DFT results

alpha-ThSiO4 | PBE0 | theoretical band gap: 7.74 eV
anti-Ruddlesden-Popper Ca4Sb2O (I4/mmm) | DD-r2SCANH with spin-orbit coupling | theoretical band gap: 1.67 eV
monoclinic Cd3TeO5 (P21) | r2SCAN+rVV10 | formation energy: -1.26 eV/atom
orthorhombic Ga2SbAs(010) slab (Pna21) | r2SCAN+rVV10 | surface energy: 0.67 J/m2
In2TeS2 (I41md) | r2SCAN+rVV10 | density: 4.52 g/cm³ | energy above competing phases: 35 meV/atom | cohesive energy: 3.41 eV/atom
orthorhombic LaVAl2 (Pmma) | r²SCAN | formation energy: -0.37 eV/atom
Fe4AlGe2Si4 (P4/mmm), no spin | r²SCAN | volume: 12.8 Å³/atom
rhombohedral HfNbNi2 (R3m) | r²SCAN | formation energy: -0.31 eV/atom
cubic LiBaLaIrO6(311) slab (F-43m) | r²SCAN (remark: perhaps lowered by a distortion) | surface energy: 0.99 J/m2
cubic Sr3Tc4O12 (Im-3m) | r²SCAN | largest atomic moment: 1.09 μB | magnetisation: 0.00 T | size of the spin polarisation at Fermi level: 0.00 % | lead of parallel spins over the best other order: -263 meV per magnetic atom
cubic La12Co6Sn (Im-3) | r²SCAN (remark: the magnetic order is undecided) | largest atomic moment: 0.94 μB | magnetisation: 0.01 T | size of the spin polarisation at Fermi level: 1 % | lead of parallel spins over the best other order: -17 meV per magnetic atom
orthorhombic Al(NO3)2F (Cmcm) | r2SCAN+rVV10 | volume: 11.2 Å³/atom
orthorhombic PdGeS3 (Pnnm) | rev-vdW-DF2 | volume: 22.5 Å³/atom
Al3B (P-3), no spin | r²SCAN | density: 2.75 g/cm³ | cohesive energy: 4.12 eV/atom | states at Fermi level: 0.298 per eV per atom
ScWP2 (P1) | r2SCAN+rVV10 | energy above competing phases: 85 meV/atom | cohesive energy: 5.91 eV/atom
hexagonal Ti2Sn (P63/mmc) | the RPA on formation and cohesion (on r2SCAN's orbitals) | cohesive energy by the RPA: 4.57 eV per atom
rhombohedral Y2Ti3Ni (R-3m), double counting: fixed, bands: pbesol, kelvin: 600 | PBEsol+DMFT at 600 K with a fixed double counting, paramagnetic | paramagnet's gap by DMFT: 0.0 eV | mass enhancement by DMFT: 1.20 | electronic heat capacity coefficient γ by DMFT, per formula unit: 35.7 mJ/(mol K²) | paramagnet's largest lasting local moment along one axis by DMFT: 0.30 μB | largest instantaneous local moment along one axis by DMFT: 1.69 μB
SrFe4Si2P2 (P4/nmm) | r²SCAN | density: 5.56 g/cm³ | energy above competing phases: 19 meV/atom | cohesive energy: 4.60 eV/atom | states at Fermi level: 0.17 per eV per atom
rhombohedral ZnAl2S4 (R32) | DD-r2SCANH with spin-orbit coupling | excess of the least direct gap over the band gap by DD-r2SCANH: 0.02 eV
tetragonal Cu3Mn4VTe8 (P-42m) | r2SCAN+rVV10 | volume: 26.4 Å³/atom
orthorhombic Y2ZnRuO6 (Pbcm) | r²SCAN | volume: 12.2 Å³/atom
Mg3Pd5Ti3O19 (P-1) | r2SCAN+U | bulk modulus: 190 GPa
Zn2InCrS5 (Cm) | r2SCAN+rVV10 | magnetic moment: 0.00 μB/atom
trigonal Li2Ti3Sb2Te2 (P-3m1) | r²SCAN | largest atomic moment: 1.23 μB | magnetisation: 0.00 T | size of the spin polarisation at Fermi level: 0.00 % | lead of parallel spins over the best other order: -67 meV per magnetic atom